Calculations on shandite-type Pb2Pd3S2 with r²SCAN yield a heat of formation of -0.48 eV/atom.
Calculations on LiN (Pmmm, No. 47) with r²SCAN yield a heat of formation of -0.37 eV/atom.
Calculations on PbCuF3 (P63) with r2SCAN+rVV10 yield a heat of formation of -1.95 eV/atom.
With GGA-PBE, we obtain for ZrNi2S (P63/mmc) a heat of formation of -0.52 eV/atom.
Calculations on NaO2Ru (P-1, No. 2) (NSP calculation) with r2SCAN+rVV10 yield a heat of formation of -1.37 eV/atom.
Calculations on GaNi2U (P63/mmc, No. 194) with r²SCAN yield a heat of formation of -0.37 eV/atom.
With r²SCAN, we obtain for Co6PbY12 (Im-3, No. 204) a heat of formation of -0.18 eV/atom.
With r2SCAN+rVV10, we obtain for AlCsGe3O8 (P-3m1, No. 164) a heat of formation of -2.16 eV/atom.
With HSE, we obtain for tetragonal CuO4Rh2 a heat of formation of -0.85 eV/atom.
With r²SCAN, we obtain for PPd3Si2Ti3 (P-62m, No. 189) a heat of formation of -0.88 eV/atom.
With r2SCANh, we obtain for VO2 (P21/c) a heat of formation of -2.69 eV/atom. In the lab, it shows a formation enthalpy of -1427.2 kJ/mol for V2O4, or -2.4653 eV/atom (alpha, 298 K).
Calculations on C2MnO5 (Fd-3m, No. 227) with r2SCAN+U+rVV10 yield a heat of formation of -1.46 eV/atom.